Calculated properties

With HSE06, we obtain for ZnTiO3 in No. 2 a theoretical E_g^dir of 5.03 eV and a bandgap calculated with spin–orbit coupling (SOC) of 4.99 eV. Measurements on ZnTiO3 (R-3) find a band gap of 3.1 eV and a band gap of 3.06 eV.
Calculations on SrI3 in No. 2 with HSE06 yield a theoretical E_g^dir of 1.95 eV, a bandgap calculated with spin–orbit coupling (SOC) of 1.85 eV and a theoretical min. direct gap (incl. SOC) of 1.87 eV.
Calculations on CaCuW2O8 in No. 2 with r2SCAN+U yield a theoretical E_g^dir of 2.30 eV and a bandgap calculated with spin–orbit coupling (SOC) of 2.13 eV.
Calculations on NaLiTiN2 in No. 12 with HSE06 yield a theoretical E_g^dir of 3.29 eV and a bandgap calculated with spin–orbit coupling (SOC) of 3.02 eV.
With HSE06, we obtain for Li5Mn3Fe2O10 in P-1 a theoretical E_g^dir of 2.92 eV.
Calculations on BaBi2Ta2O9 in I4/mmm with HSE06 yield a theoretical E_g^dir of 3.89 eV, a bandgap calculated with spin–orbit coupling (SOC) of 3.06 eV and a theoretical min. direct gap (incl. SOC) of 3.34 eV.
With r2SCAN+rVV10, we obtain for C17H20N2O in No. 1 a theoretical E_g^dir of 3.69 eV.
With HSE06, we obtain for Cs2TaBr4F2 in C2/m a theoretical E_g^dir of 2.55 eV.
With r2SCAN, we obtain for sulvanite-type Cu3TaSe4 in P-43m a theoretical E_g^dir of 2.24 eV and a bandgap calculated with spin–orbit coupling (SOC) of 1.75 eV. Experimentally, it has a band gap of 2.35 eV (sulvanite).
With r2SCAN+rVV10, we obtain for C6H10Br2HgN2S4 in P-1 a theoretical E_g^dir of 3.19 eV and a bandgap calculated with spin–orbit coupling (SOC) of 3.16 eV.
Calculations on Bi3ScO7 in No. 20 with GW (G0W0 from HSE06) yield a theoretical E_g^dir of 0.45 eV, a quasiparticle weight at the valence band maximum of 0.66 and a quasiparticle renormalization factor Z at the CBM of 0.67.
Calculations on LaYPdSe3 in No. 11 with HSE06 yield a theoretical E_g^dir of 0.53 eV, a bandgap calculated with spin–orbit coupling (SOC) of 0.47 eV and a theoretical min. direct gap (incl. SOC) of 0.53 eV.